HZO in Pc, No. 7, Y incorporated on the Hf sublattice next to Al incorporated on the Zr sublattice (Y$_\text{Hf}$–Al$_\text{Zr}$), polar orthorhombic phase, Hf and Zr in alternate (001) planes, charge -1, spin 1/2, about C1 symmetry, nucleus: O with 1 Al at 2.00 Å, 1 Zr at 2.06 Å and 1 Hf at 2.17 Å, 2.47 Å from the atom with the most spin | PBEsol on HSE06 geometries (remark: this charge is never the stable one) | ¹⁷O A$_{iso}$ -18.1 MHz | A$_{dip}$(¹⁷O) (A∥ = A$_{iso}$ + 2A_dip) -24.7 MHz | ¹⁷O NQCC -1.91 MHz | net unpaired spin inside the atomic Voronoi polyhedron 0.158 electrons
diffusion of the interstitial N along the coincidence interface of tetragonal MoSi2(110) with Ti(0001), 4:9 surface unit cells, twist angle 0.1°, in-plane strain in Ti of 2.8% and 2.5% | DFT-PBEsol (remark: the same calculation in r2SCAN missed its lab check; an idealized interface; the defect probably lies lower away from the interface) | barrier height for diffusive migration along [-111] 1.25 eV | E$_a$ for in-plane migration perpendicular to [-111] 1.25 eV | excess migration barrier over bulk for the easiest direction 0.31 eV | migration barrier in the easiest direction minus the bulk's, plus the segregation energy -5.14 eV